{"compound": "InMnI3", "system": "(110) film, about 8 Å thick (on the ordered crystal's own axes)", "method": "DFT-HSE06", "remark": "not the ground state", "calculated electronic band gap [eV]": 2.86}
{"compound": "(111)-oriented cubic Ba₂Sr₆Au surface", "space_group": "Fm3̄m", "system": "21.1 Å thin film", "method": "DFT-r2SCAN", "workfunction [eV]": 2.53}
{"compound": "tetragonal BaAg₂BSe₄", "space_group": "I4̄2m", "method": "SevenNet-0 (machine-learned potential)", "bulk modulus B0 [GPa]": 40}
{"compound": "(100)-oriented monoclinic Pd₃Cu₇ surface", "space_group": "C2/m", "system": "19.3 Å thin film", "method": "DFT-PBEsol", "mean density of states in a window of roughly ±0.2 eV centred on EF [states/eV per atom]": 0.325}
{"compound": "monoclinic Sb₂AsS₂", "space_group": "C2/m", "system": "substitutional B impurity at the As site, substituted fraction x = 1/6", "method": "r2SCAN+D3(BJ)", "ΔE_sub [eV]": 2.14}
{"compound": "InAl3P2As2", "space_group": "R3m", "system": "(11-20) surface, 8.0 Å film", "method": "DFT-r2SCAN", "ionisation energy [eV]": 5.71}
{"compound": "monoclinic K₄Pt₂TeSe₃", "space_group": "Cm", "method": "MS-PBEl", "E_form [eV atom⁻¹]": -0.88}
{"compound": "(100)-oriented monoclinic MgSbSe₂I surface", "space_group": "C2/m", "system": "19.8 Å thin film", "method": "vdW-DF3-opt1", "remark": "doubtful: it includes the strain energy of another functional's geometry", "E_surf [J/m2]": 0.33}
{"compound": "NbPd", "system": "(101) film, about 9 Å thick ({111} on the underlying cubic axes), with Ta for the outermost Nb", "method": "DFT-r2SCAN", "mean density of states in a window of roughly ±0.2 eV centred on EF [states/eV per atom]": 0.888}
{"compound": "tetragonal ScMn₂Al₅", "space_group": "I4/mmm", "system": "neutral Al-on-Sc antisite defect, 32-atom supercell, referenced to the pure elements", "method": "DFT-r2SCAN", "E_f [eV]": 2.64}
{"compound": "(100)-oriented monoclinic Ni₂PtF₈ surface", "space_group": "C2/m", "system": "9.2 Å thin film", "method": "DFT-r2SCAN", "remark": "not the ground state", "calculated electronic band gap [eV]": 1.80}
{"compound": "tetragonal Ta₂MoSi₂", "space_group": "P4/mbm", "system": "substitutional Ge impurity at the Si site, substituted fraction x = 1/12", "method": "r2SCAN-L", "remark": "doubtful: it includes the strain energy of another functional's geometry", "ΔE_sub [eV]": 0.78}
{"compound": "SrZrCu10", "space_group": "Pmmm", "system": "Pd substituting for Cu (site 2 of 5), 1 in 20", "method": "HSE12", "mean density of states in a window of roughly ±0.4 eV centred on EF [states/eV per atom]": 0.368}
{"compound": "Sr2ZnWO6", "space_group": "I4/m", "system": "(100) surface, 11.1 Å film", "method": "HSE12s", "calculated electronic band gap [eV]": 4.18}
{"compound": "(0001)-oriented hexagonal PdCu₃ surface", "space_group": "P6₃/mmc", "system": "8.4 Å thin film", "method": "DFT-HSE06", "workfunction [eV]": 4.72}
{"compound": "tetragonal YPd₅Te", "space_group": "P4/mmm", "method": "SCAN+rVV10", "mean density of states in a window of roughly ±0.4 eV centred on EF [states/eV per atom]": 0.341}